Computed values

## bare W(110) surface, bis(2,4-dimethylpentadienyl)ruthenium adsorbed, 1.13 nm² cell
r2SCAN+rVV10 results
remark: crowded by its periodic images; the adsorbed molecule has a nearly broken bond
shortest adsorbate–surface Ru–W distance (Ru of the adsorbate, W of the surface): 2.57 angstrom
shortest adsorbate–surface C–W distance (C of the adsorbate, W of the surface): 2.17 angstrom
shortest adsorbate–surface H–W distance (H of the adsorbate, W of the surface): 1.95 angstrom
Δd_max(Ru–C)/d_0 upon adsorption: 84 %
net Bader charge on the adsorbed molecule: -2.98 e